First-principles data

Task: estimate the SevenNet-0+D3(BJ) (machine-learned potential) result for AsOBr in P4/nmm.
Answer: bulk modulus K 42 GPa

Task: estimate the PET-OMAD-S (machine-learned potential) result for Mg2CdZnSe4 in I-42m.
Answer: bulk modulus K 51 GPa

Q: What does GGA-PBEsol give for ordered LaZn1.5Cd0.5 in P-6m2?
A: The bulk modulus K is 55 GPa.

Q: What does PET-MAD-S 1.6 (machine-learned potential) give for Tl2NaIrF6 in Fm-3m?
A: The bulk modulus K is 50 GPa.

Task: estimate the GGA-PBEsol result for KRbTlI3 in C2/c.
Answer: bulk modulus K 13 GPa

Q: What does GGA-PBEsol give for Ca2PdRh in Fm-3m?
A: The bulk modulus K is 72 GPa.

Q: What does GGA-PBEsol give for CaO in P63/mmc?
A: The bulk modulus K is 93 GPa.
In the lab, CaO (Fm-3m) shows a bulk modulus of 105.9 GPa (polycrystal, 298 K, adiabatic).

Task: estimate the PET-OMAD-S (machine-learned potential) result for Ag2GaBS4 in I-4.
Answer: bulk modulus K 82 GPa

Q: What does LDA give for ordered InSe0.5S0.5 in P2/m (remark: doubtful: it relaxed to a cell whose proportions differ from the given one's by over 8%)?
A: The bulk modulus K is 39 GPa.

Q: What does PET-OMat-S (machine-learned potential) give for CsNa2LaI6 in R3?
A: The bulk modulus K is 9 GPa.

Task: estimate the MACE-MPA-0 (machine-learned potential) result for RuAgO3 in Pmmm.
Answer: bulk modulus K 114 GPa

Q: What does HSE give for Ru2Co3Ag in P4/mmm (remark: doubtful: it relaxed to a cell whose proportions differ from the given one's by over 8%)?
A: The bulk modulus K is 151 GPa.

Q: What does GGA-PBEsol give for La2PdPt in Amm2?
A: The bulk modulus K is 85 GPa.

Q: What does SevenNet-0 (machine-learned potential) give for InTiPt6 in P4/mmm?
A: The bulk modulus K is 208 GPa.

Task: estimate the GGA-PBEsol result for InGa2N2As in P3m1.
Answer: bulk modulus K 109 GPa

Q: What does GGA-PBEsol give for ScAsTe in P4/nmm?
A: The bulk modulus K is 80 GPa.